With HSE06 hybrid DFT, we obtain for Pd$_2$Co$_3$Pt$_2$Ni in I$\bar{4}$m2, #119 a computed energy band gap of 0.00 eV.

With DFT (PBEsol), we obtain for Nb$_3$GaN in Cmcm, #63 (+0.8% biaxial strain in the (001) plane) a N(E) within ~0.2 eV of E$_F$ of 0.496 states/eV per atom, a strain energy per atom of 2.118 meV/atom and a mean in-plane stress (negative in compression) of 2.992 GPa.

Calculations on CCl2F2 in Fdd2 (at 2 GPa) with r2SCAN+D3(BJ) (remark: doubtful: two programs disagree under rev-vdW-DF2) yield a harmonic average of the effective mass of holes over crystal directions of 5.946 m_e.

Calculations on Cd$_3$SeTe$_2$ in C222, #21 with DFT (PBEsol) (remark: doubtful) yield a V/N of 28.3 Å³ per atom.

With DFT (PBEsol), we obtain for Na2HfF6 in Immm a mass per unit volume of 4.997 g/cm^3, an average nearest-neighbor distance of 2.157 angstrom, a lattice parameter along the a axis of 3.742 angstrom, a unit-cell edge length b of 5.415 angstrom, a cell length c of 11.10 angstrom and a ⟨d⟩ from the Hf site to its 8 NNs of 2.123 angstrom.

Calculations on RbBiCl6 in R-3m with PET-OMat-S (machine-learned potential) yield a frequency of the lowest Γ-point optical mode (negative values denote imaginary frequencies) of -43.77 1/cm.

With B1WC, we obtain for InCuS$_2$ in R$\bar{3}$m, #166 a computed energy band gap of 2.07 eV. Experimentally, InCuS2 (phase not stated) has a band gap of 1.55 eV (77 K).

With r2SCAN meta-GGA, we obtain for Y$_3$Sc$_3$Ta$_2$O$_{14}$ in C2, #5 a mass per unit volume of 5.952 g/cm^3, an average nearest-neighbor distance of 2.045 angstrom, a lattice parameter along the a axis of 10.26 angstrom, a unit-cell edge length b of 7.384 angstrom, a cell length c of 7.275 angstrom and an angle β between the conventional lattice vectors a and c of 90.36 °.

Calculations on CSe$_2$ (carbon diselenide) in Cmce, #64 with HSE06 hybrid DFT yield a computed direct gap E$_g$,dir of 2.805 eV and an optical transition energy (median) of 4.296 eV.

Calculations on SrGaTaO$_5$ in C2/c, #15 with mBEEF yield a V/N of 13.8 Å³ per atom.

Calculations on Zr3Ti3Sn2Ge in P-62m with r2SCAN meta-GGA yield a V/N of 20.0 Å³ per atom.

Calculations on inverse perovskite Sr$_3$GeO in Pnma, #62 (at 4 GPa) with r2SCAN meta-GGA (remark: doubtful: the k-mesh, or the interpolation on it, may be too coarse) yield a reflectance at 589 nm of 35.65 %, an index of refraction at 589 nm of 3.617 and an imaginary refractive index (589 nm) of 1.081.